Simulation summary

formula	space group	method	result
Li₂NbVS₄	P-6m2, no. 187	r2SCAN meta-GGA	electron mass (in the ab plane) 2.0 m_e
KFe₂Se₃	Cmcm, no. 63	r2SCAN meta-GGA	mean Bader basin volume (K) 23.5 Å³; mean Bader basin volume (Fe) 12.8 Å³; mean Bader basin volume (Se) 35.7 Å³
Ni₅Rh₆Ga	Immm, no. 71	r2SCAN meta-GGA	volume 12.7 Å³ per atom
La₂Zn₃Al	Fmmm, no. 69	r2SCAN meta-GGA	mean Bader basin volume (La) 24.2 Å³; mean Bader basin volume (Zn) 23.6 Å³; mean Bader basin volume (Al) 22.6 Å³
NaLiRuO₃	C2/m, no. 12	r2SCAN meta-GGA	theoretical band gap 0.72 eV
RbNa2CuS2	I4/mmm	r2SCAN+rVV10	volume 26.5 Å³ per atom
Na2PbNiCl6	R3	HSE06 hybrid DFT	sizes of the largest moments within atomic spheres (Ni) 1.70 μB
Hf₂BTe	R-3m, no. 166	r2SCAN meta-GGA	interband ε2 (3 eV) 13; interband ε2 (5 eV) 11